the reaction Ru(cymene)(chd)* → Ru(cyclo[CH2CHCHCHCHCH])(cymene)* + H* on Ru(10-15), chd: 1,3-cyclohexadiene, cymene: p-cymene; rev-vdW-DF2; C-H distance in the transition state (breaking bond) 1.37 Å; magnitude of the transition state's imaginary frequency (rigid slab) 475 cm-1; net Bader charge on the adsorbate in the transition state -0.76 e; zero-point correction to the forward barrier -0.14 eV